DFT results

Calculations on Ti2PN (P4/mmm) (at 3 GPa) with GGA-PBE yield a lattice constant a of 3.277 Å, a lattice constant c of 4.652 Å, a density of 4.678 g/cm³, a mean distance to the nearest neighbour of 2.317 Å, a shortest distance from Ti to its first shell of neighbours of 2.317 Å and a longest distance from Ti to its first shell of neighbours of 2.326 Å.

With GGA-PBEsol, we obtain for TiNbO4 (I-4m2) (at 5 GPa) a lattice constant a of 3.907 Å, a lattice constant c of 9.116 Å, a density of 4.886 g/cm³, a mean distance to the nearest neighbour of 1.973 Å, a shortest distance from O to its first shell of neighbours of 1.972 Å and a longest distance from O to its first shell of neighbours of 2.008 Å.

Calculations on Na2SeO (P-6m2) (at 5 GPa) with GGA-PBE yield a lattice constant a of 4.134 Å, a lattice constant c of 9.289 Å, a density of 3.405 g/cm³ and a mean distance to the nearest neighbour of 2.316 Å.

Calculations on GeSb2S2Te2 (Cm) with r²SCAN yield a lattice constant a of 13.46 Å, a lattice constant b of 5.855 Å, a lattice constant c of 11.99 Å, a density of 4.904 g/cm³, a mean distance to the nearest neighbour of 2.554 Å and a β of the conventional cell of 114.4 °.